Simulation summary

At the r2SCAN+rVV10 level, the reaction La-O-H* + SiH(NMe2)3 → La-O-SiH(NMe2)2* + HNMe2 (next cycle's ligand exchange; following O-H* + LaCp3 → O-La(C5H5)2* + CpH and then O-La(C5H5)2* + H2O → O-La(C5H5)(OH)* + CpH and then O-La(C5H5)(OH)* + H2O → O-La(OH)2* + CpH; the grafted La is bonded to two O and two OH of the surface) on hydroxylated α-cristobalite SiO₂(101) (single silanols, 4.9 OH/nm²) (A_cell = 1.63 nm²) (remark: the reference surface relaxed to a lower form; the starting fragment isn't quite the equation's) shows a length of the new Si-O bond in the product of 1.68 Å.